PET-OMat-S (machine-learned potential) gives InAl4N2As3 (R3m) a volume of 19 Å³ per atom.